Computed values

r2SCAN gives near-interface V_Si in a SiO2/Si0.75Ge0.25(110) stack (Si0.75Ge0.25 strained to Si) (in the Si0.75Ge0.25, 6.5 Å away from interface 2, site bonded to 2 germanium and 2 silicon atoms) (remark: one site in one model; the same calculation in HSE06 missed its lab check) a 0/-1 CTL relative to the Si0.75Ge0.25 VBM of 0.35 eV. HSE06 gives interstitial H near the interface of pseudomorphic Si on Si0.75Ge0.25(001) (Δz = 6.8 Å into Si from interface 1, 2 Si bonded in the +1 state, 1 Si in the -1 state) (remark: one site in one model; a metastable level; this method missed its lab check) a 0/-1 CTL relative to the Si0.75Ge0.25 VBM of 0.46 eV, an E_CBM(Si0.75Ge0.25) − ε(0/-1) of 0.55 eV, a (0/-1) charge transition level above the Si VBM of 0.62 eV and an EC − Et (0/-1, Si) of 0.36 eV.